Formula, Case, Functional, Solute-to-nearest-Ni distance for the Ti solute [Å], Solute-to-nearest-Al distance for the Ti solute [Å], net Bader charge of the Ti solute [e], Magnetic moment of the Ti solute (Hirshfeld) [μ_B], Ti solute Voronoi volume [Å^3]
titanium substituting for nickel at the Σ9 (221)[11̄0] symmetric tilt grain boundary in CsCl-type NiAl, "most energetically favourable site, 1 impurity atom per 0.74 nm²", DFT (r2SCAN), 2.48, 2.57, 1.04, 0.00, 13.1